DFT results

orthorhombic tantalum(V) nitride, H atom occupying a N lattice site (HN), occupying 8f with 3 Ta neighbours at an average 2.01 Å
functional: r2SCAN with HSE06 band edges
remark: a further charge may be stable
highest stable charge state: 2 e
lowest stable net charge: 0.00 e

bare Ru(0001) versus methylated amorphous SiO2 (a model of SiOCH), with 2.8 Si-CH3 and 1.4 OH per nm², initial uptake of tricarbonyl(trimethylenemethane)ruthenium after the inhibitor 1,2,4-triazole (100 Pa; a layer with a one-molecule gap in each cell wherever it stays), precursor at 10 Pa
functional: transition-state theory on optB88-vdW//r2SCAN+rVV10 (no better than guessing on published processes)
remark: r2SCAN+rVV10 missed its lab check on sticking probabilities; first steps on ideal surfaces, not a film's selectivity; one patch of a glass that a learned potential made; the slab may have a lower form; this approach missed its lab check on selectivity; uptake on Ru(0001) is rough; uptake on SiOCH may be too low
log10 of the ratio of the uptake rate on Ru(0001) to that on SiOCH at 150 °C: 8.2

clean (100)-oriented TiN surface, reaction SiMe3(NMe2) → C5H14NSi* + H* (by C-H scission, with the H going to the surface's N; SiMe3(NMe2) = (dimethylamino)trimethylsilane), A = 1.16 nm² per cell
functional: rev-vdW-DF2//r2SCAN+rVV10
remark: r2SCAN+rVV10 missed its lab check on barriers
barrier height measured from the adsorbed state: 1.11 eV
ΔE<sub>TS</sub> (vs. separated reactants): 0.13 eV

the gas-phase dissociative electron attachment e⁻ + IrF3Cl → IrF2Cl + F⁻
functional: CCSD(T)//ωB97X-D3(BJ)
remark: not checked against measurements
minimum energy thermochemically required for the reaction at 0 K: 0.06 eV

amorphous Al<sub>2</sub>O<sub>3</sub> surface with OH at an areal density of 7.2 nm⁻², C atom (bonded to 3 H and Al; one of 2 alike) of intact adsorbed AlHMe2, at a coverage of 0.90/nm²
functional: r2SCAN ΔSCF on r2SCAN+rVV10 geometries
remark: its lab check passed, but had no case like this; one small patch, and a learned potential made the glass; the surface is metastable, as it has a lower form; a bond of the surface opens
carbon 1s ionisation energy referred to the adsorbate-free surface's vacuum level after calibration against a single measured line: 288.22 eV

gas-phase reaction SbH2(OH) → SbH + H2O
functional: r2SCAN-D4//PBE0-D3(BJ)
remark: not checked against measurements
enthalpy of reaction at 298 K: 86.5 kJ mol⁻¹

dimer-reconstructed Si(100)-(2×1) surface with each dimer atom capped by one H, etch step H2O2(g) → H2O (near the surface, with no covalent bond to it) + O (on its neighbour Si and a further Si), with the surface's Si-Si parted (the first reaction of H2O2 near the Si-Si back bond of (*Ge)(*Si)(*SiH)SiH; Ge in place of one of the site's Si neighbours), surface area of 1.18 nm² per cell
functional: RPBE//r2SCAN+rVV10
remark: r2SCAN+rVV10 missed its lab check on barriers; another bond may react more easily
barrier height measured from the adsorbed state: 0.86 eV
apparent activation barrier relative to the separated reactants: 1.00 eV
E<sub>a</sub>,rev: 4.94 eV
E<sub>a</sub>,overall (largest rise from any state to a later one): 1.00 eV

α-quartz SiO2 in P3221, Cr on Si's site, charge +1, spin 1/2, about C2 symmetry, nucleus: Si with 4 O at 1.59 to 1.69 Å, 3.15 Å from the atom with the most spin, mean of 2 alike
functional: DD-PBE0 on HSE06 geometries
net spin within the atom's Voronoi cell: 0.003 electrons

amorphous In-Ga-Zn oxide (In:Ga:Zn = 4:2:3), O atom (bonded to 3 In and 1 Zn; to 2 In and 1 Zn without the defect; 3.45 Å from the defect) at an O vacancy (charge +2; the missing O was bonded to 2 In and 1 Zn; nearest metals Zn at 2.0 Å, In at 2.4 Å, In at 2.6 Å, In at 3.1 Å and Zn at 3.1 Å)
functional: r²SCAN
remark: such values missed their lab check; a learned potential made the glass
¹⁷O quadrupole coupling C_Q (eQV_zz/h): -2.73 MHz
η<sub>Q</sub>: 0.56

first transition state in the aqueous cleavage of the Si-Ge bond of Si(OSiH3)3-GeH3 (a cluster model of SiGe under its native oxide) by HF, 3 further explicit waters, etchant at 1 mol/L, associative path; at this point: Si-F forms and H transfer
functional: ωB97M-V/SMD//B3LYP-D4
Wiberg bond index of the Si–Ge bond to the leaving group: 0.89
IAO charge on the central Si atom: 1.52 e
net atomic charge of the leaving Ge from IAO population analysis: 0.17 e
Wiberg bond index of the forming Si–F bond: 0.25

bare Si(100), with buckled dimers (p(2×2)) versus amorphous Si2N2O with 1.7 NH2, 3.4 OH and 3.4 NH per nm², initial uptake of BCl3 with no inhibitor, precursor at 10 Pa
functional: transition-state theory on rev-vdW-DF2//r2SCAN+rVV10 (no better than guessing on published processes)
remark: this method missed its lab check on sticking probabilities; first steps on ideal surfaces, not a film's selectivity; one patch of a glass that a learned potential made; the slab has a lower form; this approach missed its lab check on selectivity; uptake on bare Si may be too high
rate of uptake on bare silicon normalised to that on Si<sub>2</sub>N<sub>2</sub>O (log10 of the ratio, 400 °C): -0.8

a-SiC:H with 42 at.% H (modeled as Si<sub>40</sub>C<sub>44</sub>H<sub>60</sub>), reaction Si-Si + NH3 → Si-NH2 + H-Si of one molecule with one Si-Si bond, site-averaged over 3 representative bonds
functional: r2SCAN+rVV10
remark: this method missed its lab check on reaction energies; the glass is a bond-switching model; many such bonds gave no path; at some sites the attacked bond doesn't fully break
energy of reaction from the separated gas molecule and glass, negative when energetically favored: 1.17 eV

bare Rh(111), surface Rh atom (bonded to 9 Rh, and to O of the adsorbate; 0.1 Å above the adsorbate-free surface's top heavy atom) beside intact adsorbed SO2, coverage 1.01 per nm²
functional: RPBE ΔSCF on r2SCAN+rVV10 geometries
Rh 3d5/2 core-level binding energy relative to E<sub>F</sub> (calibrated against one experimental peak): 307.05 eV
Rh 3d5/2 relative binding energy (substrate line set to zero): -0.17 eV

the reaction Si2H6* → SiH3SiH2* + H* on Si-terminated C49-TiSi2(021) (axes a < c < b)
functional: harmonic transition-state theory on RPBE//rev-vdW-DF2
remark: the reactant is unbound in this method, so this means little
log10 of the rate constant of the forward reaction in s⁻¹ at 200 °C: 11.9
log10 of the rate constant of the forward reaction in s⁻¹ at 300 °C: 12.0
log10 of the rate constant of the forward reaction in s⁻¹ at 400 °C: 12.1

InGaZnO<sub>4</sub> with an amorphous structure, Ga atom (bonded to 4 O; to 5 O without the defect; 2.09 Å from the defect) at an O vacancy holding two H (charge +2; as one H on metal and a hydroxyl; the missing O was bonded to 1 In and 2 Ga; nearest metals Ga at 1.9 Å, Ga at 2.1 Å, In at 2.3 Å, Zn at 2.9 Å and Zn at 3.1 Å)
functional: LAK on r2SCAN geometries
remark: such values missed their lab check; a learned potential made the glass; includes a lasting rearrangement of the glass
⁷¹Ga quadrupolar coupling constant C_Q: 20.2 MHz

single Cl-for-O substitution in an amorphous oxide with cation composition In:Ga:Zn = 1:1:4, charge +1, as a chloride ion, with Cl bonded to Zn at 2.32 Å, Ga at 2.34 Å, Zn at 2.62 Å
functional: r²SCAN
remark: a learned potential made the glass
highest harmonic wavenumber of the defect with the host atoms frozen: 246 cm^-1
QTAIM charge of that Cl atom: -0.63 e

the gas-phase reaction Ni(Me-amd)2 → Ni(Me-amd)(CH3) + CH3NCNCH3, Me-amd: N,N'-dimethylacetamidinate
functional: r2SCAN-D4//PBE0-D3(BJ)
remark: not checked against measurements; a ground state's spin is unsure
enthalpy of reaction at 298 K: 239.8 kJ mol⁻¹

aqueous oxidation of the Si-Si bond of SiH2(OH)-SiH2CH3 (a cluster model of carbon-doped silicon) by HO2⁻, extra explicit H2O: 3, etchant: 1 mol/L, reaction type: multistep oxidation
functional: PBE0-D3(BJ)/SMD//B3LYP-D4
remark: this method missed its lab check
Gibbs energy change ΔG for forming the prereaction complex from the separated reactants at 25 °C: -12.1 kJ mol⁻¹
G<sub>rel</sub> of the 1st TS (forming Si–O bond, 25 °C, zero at separated reactants): 26.1 kJ mol⁻¹
G(adduct intermediate) − G(separated reactants) at 25 °C: 7.3 kJ mol⁻¹
relative Gibbs energy of TS2 at 25 °C (forming Si-O, breaking Si-Si and O-O, transferring H, separated reactants = 0): 22.8 kJ mol⁻¹
Gibbs free energy of the product complex relative to the separated reactants at 25 °C: -535.7 kJ mol⁻¹

the gas-phase dissociation PFCl2⁺ → PFCl + Cl⁺
functional: ωB97M-V//ωB97X-D3(BJ)
remark: not checked against measurements
0 K dissociation energy: 6.34 eV

Cd⁺ production in the gas phase through e⁻ + CdBr → Cd⁺ + Br + 2e⁻
functional: CCSD(T)//ωB97X-D3(BJ)
remark: not checked against measurements
minimum energy thermochemically required for the reaction at 0 K: 10.33 eV

gas-phase reaction Al(CH3CH(CH3)O)(CH3)2 → Al(CH3)2 + CH3CH(CH3)O
functional: r2SCAN-D4//PBE0-D3(BJ)
remark: not checked against measurements
enthalpy of reaction at 298 K: 464.3 kJ mol⁻¹

bare a-HfO<sub>2</sub>, etch step *HfBr + HBr(g) → *HfBr-Br + H (on 1 O) (HBr splitting its H-Br bond; once the site has reacted with 1 HBr), surface area of 1.19 nm² per cell
functional: ωB97M-V//r2SCAN+rVV10
remark: not checked against measurements; a barrierless path may exist; a lower path may exist; one patch of a glass that a learned potential made
barrier height measured from the adsorbed state: 0.85 eV
apparent activation barrier relative to the separated reactants: 0.18 eV

the gas-phase dissociative electron attachment e⁻ + TaCl2I → TaCl2⁻ + I
functional: B2GP-PLYP-D3(BJ)//ωB97X-D3(BJ)
remark: not checked against measurements; a ground state's spin is unsure
minimum energy thermochemically required for the reaction at 0 K: 1.87 eV

a-InZnO (In:Zn = 1:1), O atom (bonded to 4 In and 1 Zn; to 3 In and 1 Zn without the defect; 1.66 Å from the defect) at an O vacancy (charge +2; the missing O was bonded to 2 In and 1 Zn; nearest metals In at 2.1 Å, Zn at 2.2 Å, In at 2.3 Å, Zn at 2.9 Å and In at 2.9 Å)
functional: r²SCAN
remark: such values missed their lab check; a learned potential made the glass
¹⁷O quadrupole coupling C_Q (eQV_zz/h): -1.72 MHz
η<sub>Q</sub>: 0.60

antipolar orthorhombic Pbca Hf<sub>0.5</sub>Zr<sub>0.5</sub>O<sub>2</sub>, lattice-matched to the polar phase's (001) plane under +1% biaxial strain, own minimum-energy orientation, cation disorder from a single Hf<sub>16</sub>Zr<sub>16</sub>O<sub>64</sub> SQS
functional: r2SCAN+rVV10
average Bader charge per Hf atom: 2.73 e
average Bader charge per Zr atom: 2.69 e
average Bader charge per O atom: -1.36 e

non-polar orthorhombic (Pbcn) HfO2 with N on 6.25% of the anion sites and compensating vacancies on 3.12% of the O sites, stress-free, Hf32O58N4 cell
functional: r²SCAN
remark: not checked against measurements
energy above the polar orthorhombic phase (Pca2_1): 93.6 meV per formula unit

reaction Mo(OH)<sub>4</sub>(g) + e⁻ → Mo(OH)<sub>3</sub>(g) + OH⁺(g) + 2e⁻
functional: PBE0-D3(BJ)//ωB97X-D3(BJ)
remark: not checked against measurements
minimum energy thermochemically required for the reaction at 0 K: 16.47 eV

O_i defect in amorphous In-Ga-Zn oxide, cation ratio In:Ga:Zn = 3:1:1, where, in charge state 0, a peroxide bond joins an O lying 2.23 and 2.26 Å from two In atoms to an O lying 2.08 Å from In and 2.14 Å from Ga
functional: r²SCAN
remark: a learned potential made the glass; not checked against measurements, and a related check on crystals missed; one site in one model
(0/2-) thermodynamic transition level above the valence band edge: 1.23 eV

2H-MoS<sub>2</sub> (monolayer, free-standing), defect: NH<sub>3</sub>_S
functional: HSE
remark: such values missed their lab check
(2+/+) thermodynamic transition level above the valence band edge: -0.46 eV
(2+/+) thermodynamic transition level below the conduction band edge: 2.68 eV
vacuum-referenced (+2/+1) charge transition level: -6.83 eV

phosphorus–cesium neutral-atom pair in isolation, lowest state found, positive when the dipole vector (− to +) points toward Cs
functional: scalar-relativistic r2SCAN
dipole moment μ at an interatomic distance of 0.25 Å: 1.42 D
dipole moment μ at an interatomic distance of 0.3 Å: 0.79 D
dipole moment μ at an interatomic distance of 0.35 Å: -4.05 D
dipole moment μ at an interatomic distance of 0.4 Å: -3.71 D
dipole moment μ at an interatomic distance of 0.45 Å: -3.26 D
dipole moment μ at an interatomic distance of 0.5 Å: -2.59 D

L10 PtZn, single-crystalline, (001) top surface, I ∥ [100], specularity parameter p = 0 at all surfaces
functional: r2SCAN + a Boltzmann size-effect model
remark: not checked against measurements; its bulk resistivity comes from a calculation that missed its lab check
square-wire resistivity at 295 K and 5 nm linewidth: 35.5 μΩ·cm
square-wire resistivity at 295 K and 10 nm linewidth: 20.0 μΩ·cm
square-wire resistivity at 295 K and 20 nm linewidth: 11.9 μΩ·cm

Cl<sub>2</sub> on clean CoSi<sub>2</sub>(111) with a Si-Co-Si trilayer termination, coverage 0.91 per nm², reacted: split into 2 × Cl (on Co and Si), 1 Cl-Cl bond opened
functional: rev-vdW-DF2
remark: not checked against measurements
E<sub>ads</sub> for reactive adsorption from the gas phase (negative if exothermic): -3.79 eV